Simulation summary

[DD-r2SCANH] rubidium indium bismuth chloride Rb2InBiCl6 (R3): computed band gap = 3.95 eV
[PET-OMat-S (machine-learned potential)] calcium cobalt nickel germanide CaCoNiGe2 (I-4m2), under biaxial strain of -1% in the (001) plane: energy relative to the unstrained cell = 0.889 meV/atom, mean in-plane stress, positive in tension = -0.874 GPa
[PBEsol] manganese cobalt boride MnCo2B4 (Immm): net moment = 0.22 μB/atom
[sX-LDA] ZnCd4S4Se (P1), -1.5% uniaxial strain along [010], other dimensions held: computed smallest direct gap = 1.768 eV
[r2SCAN] Au3Ag4 (Immm), +0.75% uniaxial strain along [100]: lattice constant a = 2.926 Å, lattice constant b = 4.104 Å, lattice constant c = 20.32 Å, density = 13.92 g/cm³, mean distance to the nearest neighbour = 2.897 Å, shortest distance from Ag to its first shell of neighbours = 2.890 Å
[r2SCANh] Li2MnSe4Si (I-42m), under biaxial strain of +2.25% in the (001) plane: net moment = 0.62 μB/atom
[r2SCAN] V3C2 (Cmcm): computed band gap = 0.00 eV
[MACE-MPA-0 (machine-learned potential)] Ag13In3 (Amm2): lowest optical phonon at the zone centre (negative if imaginary) = 53.38 cm⁻¹
[MACE-MPA-0 (machine-learned potential)] FePtCuNi2 (Pm), Pm order with 43% unlike pairs: volume = 12.6 Å³/atom
[HSE06] LiNa2S4Sb (I-4), ordered I-4 structure with 33% unlike-atom pairs: computed band gap = 0.00 eV
[mTASK] LuRh2Ni (P4/mmm): density of states within about 0.2 eV of the Fermi level = 1.026 states/eV per atom, mean Fermi velocity = 3.556 10⁵ m/s
[PET-OMat-S (machine-learned potential)] Rh-Ni-Ru-Al compound Rh3Ni3Ru2Al8 (P4/mmm): elastic constant C44 = 116.4 GPa, Poisson's ratio (Hill average) = 0.282, longitudinal speed of sound in a polycrystal = 6.490 km/s, transverse speed of sound in a polycrystal = 3.575 km/s, elastic Debye temperature = 504.6 K